Computed values

formula	symmetry	theory	remark	energy of formation [eV/atom]
Al2NP	R-3m	DFT (LDA)	doubtful: it includes the strain energy of another functional's geometry	-0.64